Computed values

m-HfO₂, Vac_O-Ti_Hf pair, charge 0, spin 1, on the O site with 3 Hf at a mean 2.08 Å, about C1 symmetry, nucleus: Hf with 6 O at 2.01 to 2.24 Å, 3.35 Å from the atom with the most spin / DD-PBE0 on HSE06 geometries (remark: hardly checked against measurements for such a metal; the isotropic part lacks core polarization) / isotropic component of the ¹⁷⁷Hf hyperfine tensor 25.2 MHz / axial part (A∥ − A_iso)/2 of the ¹⁷⁷Hf hyperfine tensor 4.15 MHz
tetragonal HfSiO₄ (I4₁/amd), Hᵢ-Vac_O pair, charge 0, spin 1/2, about Cs symmetry, nucleus: Hf with 7 O at 2.12 to 2.25 Å, with the most spin / HSE (remark: hardly checked against measurements for such a metal; this charge is never the stable one; the orbital term is left out, and may be large; the isotropic part lacks core polarization) / isotropic component of the ¹⁷⁷Hf hyperfine tensor 66.0 MHz / axial part (A∥ − A_iso)/2 of the ¹⁷⁷Hf hyperfine tensor 9.85 MHz
monoclinic ordered Hf₀.₅Zr₀.₅O₂ (Pc), Si_Hf defect, polar orthorhombic phase, Hf and Zr in alternate (001) planes, charge +1, spin 1/2, about C1 symmetry, nucleus: Hf with 7 O at 2.08 to 2.22 Å, 3.49 Å from the atom with the most spin / r2SCAN on HSE06 geometries (remark: the isotropic part lacks core polarization) / isotropic component of the ¹⁷⁷Hf hyperfine tensor -9.97 MHz / axial part (A∥ − A_iso)/2 of the ¹⁷⁷Hf hyperfine tensor 0.22 MHz